Ga dangling bond with three N back-bonds and added SH near the SiO2 interface on the polar faces of GaN, 0.7 Å into the GaN from interface 1, the Ga face, (0001), of GaN against SiO2
functional: r²SCAN
remark: one site in one model; the site was built around H, so may be tight; a lower structure may be missing; the passivant also bonds to other atoms; its depth differs with its charge; not checked against measurements
binding energy (positive if bound) relative to a free SH radical, charge 0 before and after: 3.15 eV
SH binding energy vs. the free radical, positive when bound, EF at GaN mid-gap: 2.02 eV
ΔEb (positive if bound) relative to a free SH radical for EF = E_CBM(GaN): 3.15 eV